GFN1-xTB (tight binding) run on Ag7Cd (space group Cmmm), biaxial ε∥ = -2%, (010) plane finished: strain energy per atom = 4.084 meV atom⁻¹, average in-plane stress (tensile positive) = -2.025 GPa
PBEsol run on HfGeO4 (space group I-4m2) finished: formation energy per atom = -2.5 eV/atom
PBE run on rock-salt InN (space group Fm-3m), +0.75% biaxial strain in the (001) plane finished: strain energy per atom = 1.065 meV atom⁻¹, average in-plane stress (tensile positive) = 1.859 GPa
B3PW91 run on LaAlTe3 (space group P3m1) finished: theoretical lowest direct bandgap = 1.420 eV